Computed values

r²SCAN predicts that a neutral vacancy on the H sublattice (1-fold site) in MnRb₃H₅ in I4/mcm, tetragonal (36-atom supercell) (remark: not the ground state) has a maximum spin magnetic moment on a single atom of 3.673 μB.
PET-MAD-S 1.6 (machine-learned potential) predicts that Mo₄W₂Nb₃ in P3̄m1, trigonal has an E_form of -0.1 eV per atom.
HISS predicts that the double perovskite OsScCa₂O₆ (010) surface (11.2 Å slab) (remark: not the ground state) has a maximum spin magnetic moment on a single atom of 1.732 μB.
HSE06 predicts that the ZrNa₂Se₃ (010) surface in C2/m, monoclinic (12.0 Å slab) has an E_vac − E_CBM of 4.4 eV.
PET-OMAD-S (machine-learned potential) predicts that Al₂La₈Ge in C2/m, monoclinic has an E_form of -0.4 eV per atom.
r²SCAN gives a neutral Sr interstitial in Sr3ScIn12 in P4/mmm (32-atom cell) a largest displacement of a host atom of 2.749 Å.
r2SCAN+SOC gives the GaIrY (001) surface in Pnma, orthorhombic (15.4 Å slab) an electronic DOS in a window of about ±0.2 eV centered on the Fermi energy of 0.629 states/eV per atom.
WC predicts that the (110) surface of FeAuSb4 in P2/m (12.5 Å film) (remark: doubtful) has an E_vac − EF of 4.6 eV.
r2SCAN+D3(BJ)-ATM gives Ru substituting for Si in chalcopyrite ZnSiAs2 in I-42d (1 in 8) (remark: doubtful: it includes the strain energy of another functional's geometry) a substitution energy E_sub of 1.3 eV.
PBEsol+D3(BJ) gives a two-dimensional crystal of LaBrI₂ an ionization potential (IP) of 6.2 eV.
PBEsol predicts that NiRuCaSi₂ in I4̄m2, tetragonal has a bulk modulus B of 128 GPa.
LDA gives neutral interstitial O in K₂H₂FeOF₅ in C2/c, monoclinic (44-atom supercell) a calculated largest energy gap near the Fermi level of 1.092 eV and a calculated gap between the highest occupied and lowest unoccupied levels of 1.092 eV.
r²SCAN predicts that a neutral vacancy on the Hf sublattice (site 4 of 4) in Hf₈CN₇ in P2/m, monoclinic (32-atom supercell, referenced to the pure elements) has a ΔEf of 4.5 eV.
r²SCAN gives a neutral O vacancy (next to 6 Mg) in Mg6CoNiO8 in P4/mmm (32-atom cell) an average nearest-neighbor outward relaxation at the defect site of 0.091 Å and a largest displacement of a host atom of 0.142 Å.
LDA gives the (11-20) surface of TiV3C2P2 in P3m1 (7.6 Å film) an E_vac − EF of 4.7 eV.
r²SCAN gives Pd₃Te in I4̄, tetragonal an E_form of -0.2 eV per atom.
PBEsol gives the (11-20) surface of BaMg2Zn2Ge2 in R-3m (8.9 Å film) a γ_surf of 0.7 J m-2.
rMS-RPBEl gives Al₃Ti₅ in Fmmm, orthorhombic (remark: doubtful: it includes the strain energy of another functional's geometry) an E_form of -0.3 eV per atom.
rVV10 predicts that a two-dimensional crystal of CrLiBr₄ in P2/m, monoclinic (3-layer stack) has a directionally averaged hole effective mass (harmonic mean) of 0.965 m_0 and a maximum spin magnetic moment on a single atom of 2.889 μB.
rev-vdW-DF2 predicts that the (100) surface of Hf3Zr2Mn in Cmmm (9.7 Å film) has an E_vac − EF of 4.1 eV.
r²SCAN predicts that a neutral vacancy on the Nb sublattice in Mn₂Nb in P6₃/mmc, hexagonal (36-site supercell, μ_Nb at the Nb-rich limit) has a ΔEf of 3.1 eV.
HSE06 gives the (111) surface of Ni8N in Fm-3m (4.1 Å film) a calculated Eg of 0.0 eV.
r²SCAN gives Ag replacing Pt in BiInPt₂Ti₂ in Fdd2, orthorhombic (site fraction 1/8) a unit-cell edge length a of 8.887 Å, a cell parameter along the b axis of 8.878 Å, a lattice parameter c of 12.62 Å, a mean dopant-site bond length (CN = 8) of 2.770 Å and a ΔV_atom/V_atom of 1.174 %.
HISS predicts that the In₆Co₄Ca (001) surface in I4̄2m, tetragonal (14.3 Å slab) has a magnetization M of 0.7 μB/atom.